Computed values

When Heusler TiFe2Si is calculated with GGA-PBEsol, the formation energy from the elements is -0.80 eV/atom.